First-principles data

We ran r2SCAN with HSE06 band edges on antisite arsenic on the aluminum sublattice in GaAl3As4 (gallium aluminum arsenide) (space group #215) and found that its E(+2/+1) - E_VBM is 0.62 eV, its E_CBM - E(+2/+1) is 1.28 eV, its E(+1/0) - E_VBM is 1.07 eV and its E_CBM - E(+1/0) is 0.82 eV.
We ran r2SCAN+rVV10 with HSE06 band edges on a bismuth dopant on a lead site in rock-salt lead selenide (space group #225) (remark: further charges may be stable) and found that its E(+1/0) - E_VBM is 0.72 eV and its E_CBM - E(+1/0) is 0.00 eV.
When the dilute limit of Bi doping in LaFe9Si4 (lanthanum iron silicide) (space group #140) is calculated with r²SCAN (remark: it replaces Si; with a chemical potential of -0.76 eV for the replaced atom), the impurity solution energy relative to its pure element is 1.62 eV.
When the CsNH4O (011) surface (space group #14) (terminated by H (out of NH2O) over NHO (out of NH2O) and CsH, from the bulk band edges) is calculated with HSE06, the ionisation energy is 5.51 eV.